{"formula": "amorphous InGaZnO4 (cooled at 270 K/ps)", "case": "O atom (bonded to 3 In and 2 Zn at 2.14 to 2.36 Å), defect-free, quenched sample 7", "xc": "r²SCAN with semicore states", "remark": "such values missed their lab check; a learned potential made the glass", "quadrupole coupling C_Q of ¹⁷O [MHz]": 1.88}
{"formula": "amorphous In-Ga-Zn-O (In:Ga:Zn = 1:3:2)", "case": "O atom (bonded to 3 In and 1 Zn; 3.94 Å from the defect) at interstitial H (charge -1; as a hydroxyl; nearest metals Zn at 2.4 Å, Zn at 2.5 Å, Zn at 2.8 Å, In at 2.9 Å and Ga at 2.9 Å)", "xc": "r2SCAN", "remark": "such values missed their lab check; a learned potential made the glass; metals trap two of the electrons, and in HSE06 such forms are almost never as stable as charge +1", "quadrupole coupling C_Q of ¹⁷O [MHz]": 3.06, "field-gradient asymmetry η": 0.30}
{"formula": "amorphous In-Ga-Zn oxide (In:Ga:Zn = 10:1:1)", "case": "O atom (bonded to 3 In and 1 Zn; 2.84 Å from the defect) at an O vacancy (charge +2; the missing O was bonded to 3 In and 1 Zn; nearest metals Zn at 2.1 Å, In at 2.2 Å, In at 2.3 Å, In at 2.3 Å and Ga at 3.4 Å)", "xc": "HSE06 on r²SCAN geometries", "remark": "such values missed their lab check; a learned potential made the glass", "quadrupole coupling C_Q of ¹⁷O [MHz]": 1.66}